First-principles data

| Crystal | Case | Method | Remark | Binding energy of 2 H atoms relative to separate interstitials 5.5 Å into amorphous La2O3 (positive if bound), Fermi level at the amorphous La2O3 valence-band edge [eV] |
|---|---|---|---|---|
| an O vacancy with added 2 H near the interface of amorphous La2O3 on amorphous SiO2 | 1.8 Å into the amorphous La2O3 from interface 1 | HSE | one site in one model; the defect moves or rebonds away from this site; a lower structure may be missing; the passivant doesn't stay bonded at the defect; an unsure charge correction; its depth differs with its charge; not checked against measurements | -1.10 |